DFT results

r2SCAN predicts that the (110) surface plane of MgV₂Rh₃ [P4/mmm, tetragonal] (d_slab = 8.0 Å) (remark: doubtful) has a density of states N(E) averaged over approximately EF ± 0.2 eV of 0.886 states/eV per atom. LDA predicts that the (110) surface of Ta5Mo4 [I4/mmm] (6.8 Å film) has a density of states N(E) averaged over approximately EF ± 0.2 eV of 0.964 states/eV per atom. r2SCAN gives the (100) surface plane of SrLaCo [Cmcm, orthorhombic] (d_slab = 3.9 Å) (remark: doubtful: a label or description may not fit the structure that was computed) a density of states N(E) averaged over approximately EF ± 0.2 eV of 1.393 states/eV per atom. PBEsol gives the (101) surface plane of MgPd₅Ag₄ [P4/mmm, tetragonal] (d_slab = 9.3 Å) a density of states N(E) averaged over approximately EF ± 0.2 eV of 0.429 states/eV per atom.